{"formula": "Zr3Pt4", "sg": "R-3", "case": "Co substitutional on Pt (site 1 of 3), substituted fraction x = 1/16", "xc": "AM05", "density of electronic states g(E) within roughly 0.4 eV on either side of the Fermi level [states/eV per atom]": 0.681}
{"formula": "Rh3CoAl4", "sg": "P4/mmm", "xc": "DFT (r2SCAN)", "density of electronic states g(E) within roughly 0.4 eV on either side of the Fermi level [states/eV per atom]": 0.246, "spin polarization around the Fermi energy [%]": 24.84, "maximum atom-resolved spin moment [μ_B]": 0.666}